Simulation summary

Compound  System  Functional  Remark  Result
the first transition state in the aqueous cleavage of the Zr-O bond of Zr(OH)F2-OZr(OH)3 (a cluster model of ZrO2) by HCl  3 further explicit waters, etchant at 1 mol/L, its parts already together, a path on which the metal first binds the new group; at this point: Zr-Cl forms  B3LYP-D4/C-PCM  -  length of the Zr–O bond to the leaving group 2.101 Å; magnitude of the unstable-mode frequency 73 cm⁻¹; length of the forming Zr–Cl bond 3.431 Å; attack angle relative to the bond to the leaving group 75 deg
Si0.5Ge0.5(100)-(2×1), with one H on each dimer atom  band of the Mo-Si stretch of Si bonded to two Ge, Mo and Si (mixed with the motion of the slab's own bonds; one mode per cell) at the reacting site after the step Si-H* + MoO2Cl2 → Si-MoO2Cl* + HCl, 1.2 nm² cell  r2SCAN+rVV10  not checked against measurements; one random arrangement of the alloy; the product may have lower forms; less sure, as it couples to atoms that were held  IR intensity per cell with the field normal to the surface 0.4 km/mol
silicon nitride wet-etch step in which aqueous F⁻ with NH4⁺ breaks the Si-N bond of the model cluster Si(NH2)(OH)2-N(SiH3)2  3 further explicit waters, etchant at 1 mol/L, its parts already together, associative path  PBE0-D3(BJ)/SMD//B3LYP-D4  this method missed its lab check; the change with temperature is unreliable; ωB97M-V's Si-N barriers are far below those from measured etch rates  decadic logarithm of the Eyring–Polanyi rate per bond in s⁻¹ at 80 °C with the pre-formed etchant complex at 1 mol dm⁻³ 4.2
glassy Ga2O3  Ga atom (bonded to 4 O; 3.43 Å from the defect) at an O vacancy holding one H (charge -1; as H on metal; the missing O was bonded to 3 Ga; nearest metals Ga at 1.4 Å, Ga at 1.7 Å, Ga at 2.1 Å, Ga at 3.1 Å and Ga at 3.5 Å)  r2SCAN  such values missed their lab check; a learned potential made the glass; metals trap two of the electrons  C_Q(⁷¹Ga) 9.7 MHz; η (EFG) 0.70